Simulation summary

With RPBE ΔSCF on r²SCAN+rVV10 geometries, we obtain for a Cl atom (in Cl3Si; bonded to Si, and to Rh of the surface; one of 2 alike) of the adsorbed product of the step SiCl4 → SiCl3* + Cl* on adsorbate-free Rh(111) (1.01 nm⁻² coverage) (remark: not checked against measurements; the product may have lower forms) a core-level Cl 2p3/2 binding-energy shift (relative to Cl bonded to Si in gaseous SiCl4, after adding the adsorbate-free surface's work function) of -2.57 eV.
With PBEsol ΔSCF on r²SCAN+rVV10 geometries, we obtain for a Cl atom (bonded to Al, and to Si of the surface) of intact adsorbed AlCl3 on bare Si0.5Ge0.5(100), with buckled dimers (p(2×2)) (coverage 0.82 per nm²) (remark: not checked against measurements; one random arrangement of the alloy) a core-level Cl 2p3/2 binding-energy shift (relative to Cl bonded to Al in gaseous AlCl3) of -1.92 eV.
Calculations on a Cl atom (in Cl3Si; bonded to Si; one of 2 alike) of reacted SiCl4 (split into Cl3Si (on Hf and O) and Cl (on Hf)) on fluorinated monoclinic HfO2(001), with 7.6 bridging F per nm² (coverage 0.95 per nm²) with HSE06 ΔSCF on r²SCAN+rVV10 geometries (remark: not checked against measurements; one of several forms of this termination; the surface is metastable, as it has a lower form; other products may be lower) yield a core-level Cl 2p3/2 binding-energy shift (relative to Cl bonded to Si in gaseous SiCl4) of -1.06 eV.
With RPBE ΔSCF on r²SCAN+rVV10 geometries, we obtain for a Cl atom (in Cl3Si; bonded to Si, and to Ru of the surface; one of 4 alike) of the adsorbed product of the step Si2Cl6 → SiCl3* + SiCl3* (SiCl3 = trichlorosilyl) on (0001) face of ruthenium with 25% of its hcp hollows filled by oxygen in a 2×2 superstructure (0.99 nm⁻² coverage) (remark: not checked against measurements; the product may have lower forms) a core-level Cl 2p3/2 binding-energy shift (relative to Cl bonded to Si in gaseous Si2Cl6, after adding the adsorbate-free surface's work function) of -1.93 eV.